Within r2SCAN-D4//ωB97X-D3(BJ), the reactant complex of the gas-phase ligand exchange Mo(CH2CHCH2)Cp(CO)2 + AlH(CH3)2 → MoHCp(CO)2 + Al(CH2CHCH2)(CH3)2 (singlet state) (remark: not checked against measurements) is found to have an enthalpy at 298 K relative to the separated reactants of -56.2 kJ/mol. the reactant complex (RC) for the ligand-exchange reaction Ga(C2H5)(CH3)2 + Zn(C2H5)2 → Ga(C2H5)2(CH3) + Zn(C2H5)(CH3) in the gas phase (singlet state) was studied in PW6B95-D3(BJ)//ωB97X-D3(BJ) (remark: not checked against measurements), where its enthalpy at 298 K relative to the separated reactants equals -31.0 kJ/mol. an intermediate of the gas-phase ligand exchange IrHF5 + BH3 → IrH2F4 + BH2F (quartet, whose only reacting bonds are the old B-H and the new B-F) was studied in ωB97M-V//ωB97X-D3(BJ) (remark: not checked against measurements; strong spin-orbit coupling is left out), where its enthalpy at 298 K relative to the separated reactants equals -196.5 kJ/mol. the reactant complex of the gas-phase abstraction Al(CH3CH(CH3)O)(CH3)2 + Br → Al(CH3CH(CH3)O)(CH2)(CH3) + HBr (in the doublet electronic state) was studied in PW6B95-D3(BJ)//ωB97X-D3(BJ) (remark: not checked against measurements), where its enthalpy at 298 K relative to the separated reactants equals -130.9 kJ/mol. the reactant-complex minimum on the gas-phase potential energy surface for the oxidative addition RuCl2(CO)2 + N2H4 → Ru(NH2)2Cl2(CO)2 (singlet state) was studied in r2SCAN-D4//ωB97X-D3(BJ) (remark: not checked against measurements), where its enthalpy at 298 K relative to the separated reactants equals -160.1 kJ/mol. Within PW6B95-D3(BJ)//ωB97X-D3(BJ), the reactant complex of the gas-phase protolysis WBr5 + (CH3)3CNH2 → W((CH3)3CNH)Br4 + HBr (doublet) (remark: not checked against measurements; strong spin-orbit coupling is left out) is found to have an enthalpy at 298 K relative to the separated reactants of -119.7 kJ/mol. Within PBE0-D3(BJ)//ωB97X-D3(BJ), the reactant complex (RC) for the ligand-exchange reaction TiH3Cl + SiH4 → TiH4 + SiH3Cl in the gas phase (singlet state) (remark: not checked against measurements) is found to have an enthalpy at 298 K relative to the separated reactants of -45.6 kJ/mol. an intermediate of the gas-phase oxidative addition Rh(hfac)(CO) + CH4 → RhH(hfac)(CH3)(CO) (singlet, with both the old and the new bonds; hfac: hexafluoroacetylacetonate) was studied in PBE0-D3(BJ)//ωB97X-D3(BJ) (remark: not checked against measurements), where its enthalpy at 298 K relative to the separated reactants equals -67.4 kJ/mol. Within ωB97M-V//ωB97X-D3(BJ), an intermediate of the gas-phase ligand exchange Rh(EtCp)(cod) + AlCl3 → Rh(cod)Cl + Al(EtCp)Cl2 (singlet, with both the old and the new bonds; cod: 1,5-cyclooctadiene) (remark: not checked against measurements) is found to have an enthalpy at 298 K relative to the separated reactants of -47.5 kJ/mol. the reactant complex (RC) of the protolysis Al(NH2)F2(g) + NH3(g) → Al(NH2)2F(g) + HF(g) (singlet state) was studied in r2SCAN-D4//ωB97X-D3(BJ) (remark: not checked against measurements), where its enthalpy at 298 K relative to the separated reactants equals -134.1 kJ/mol. an intermediate of the gas-phase oxidative addition Ir(hfac)(CO) + CH4 → IrH(hfac)(CH3)(CO) (singlet, with both the old and the new bonds; hfac: hexafluoroacetylacetonate) was studied in PBE0-D3(BJ)//ωB97X-D3(BJ) (remark: not checked against measurements), where its enthalpy at 298 K relative to the separated reactants equals -97.2 kJ/mol. Within PW6B95-D3(BJ)//ωB97X-D3(BJ), the reactant complex of the gas-phase protolysis Rh(C2H4)2(acac) + PH3 → Rh(C2H4)2(PH2) + Hacac (singlet; Hacac: acetylacetone (enol), acac: acetylacetonate) (remark: not checked against measurements) is found to have an enthalpy at 298 K relative to the separated reactants of -33.0 kJ/mol. Within ωB97M-V//ωB97X-D3(BJ), an intermediate of the gas-phase ligand exchange Zr(N(CH3)2)4 + BH3 → ZrH(N(CH3)2)3 + BH2N(CH3)2 (singlet, with both the old and the new bonds) (remark: not checked against measurements) is found to have an enthalpy at 298 K relative to the separated reactants of -214.9 kJ/mol. the precursor complex for gas-phase oxidative addition, Ir(Me-amd)(CO)2 + HI → IrH(Me-amd)I(CO)2 (singlet; Me-amd: N,N'-dimethylacetamidinate) was studied in ωB97M-V//ωB97X-D3(BJ) (remark: not checked against measurements), where its enthalpy at 298 K relative to the separated reactants equals -34.7 kJ/mol. the product complex of the gas-phase ligand exchange Ta((CH3)3CN)(N(CH3)2)3 + Al(CH3)3 → Ta((CH3)3CN)(N(CH3)2)2(CH3) + Al(N(CH3)2)(CH3)2 (singlet state) was studied in PBE0-D3(BJ)//ωB97X-D3(BJ) (remark: not checked against measurements), where its enthalpy at 298 K relative to the separated reactants equals -165.5 kJ/mol. the reactant complex of the gas-phase reaction Hf(CH3)2Cp2 + Si(OH)3(Si(OH)3) → Hf(Si(OH)3)(CH3)Cp2 + Si(OH)3(CH3) (singlet; second reactant: a molecular model of an oxygen vacancy, which is an Si-Si bond; surface modeled: silica) was studied in PW6B95-D3(BJ)//ωB97X-D3(BJ) (remark: not checked against measurements), where its enthalpy at 298 K relative to the separated reactants equals -29.3 kJ/mol.